Calculated properties

* bare Ru(0001) slab, HfI4 adsorbed on a full inhibitor layer of acetylacetone (enol) (bound by Hacac → C5H7O2* + ½ H2; 2.5 per nm²), 1.57 nm² cell: r²SCAN+rVV10 shortest distance from the molecule's I to an inhibitor's H 3.07 Å, height of the precursor's Hf above the undisturbed layer's top heavy atom 0.4 Å, net Bader charge of the adsorbed molecule 0.03 e